Calculated properties

HfZrN2O (I4mm), neutral H interstitial, 25-atom cell by GGA-PBEsol -> theoretical widest gap near the Fermi level 1.817 eV, theoretical gap between filled and empty levels 0.000 eV
ZrSe2Cl2, F_Cl center in a sheet, F doping level: 25% by HSE -> theoretical widest gap near the Fermi level 2.412 eV, theoretical gap between filled and empty levels 2.412 eV